{"compound": "Ni3BeSi2", "space_group": "P-3m1, No. 164", "method": "GGA-PBEsol", "net moment [μB/atom]": 0.00}
{"compound": "Hf6Ni16Ge7", "space_group": "Fm-3m", "method": "r²SCAN", "net moment [μB/atom]": 0.00}
{"compound": "Cs2InBTe5", "space_group": "P1, No. 1", "method": "r²SCAN+rVV10", "net moment [μB/atom]": 0.00}
{"compound": "AlIrO4", "space_group": "Cmmm", "method": "r²SCAN", "net moment [μB/atom]": 0.00}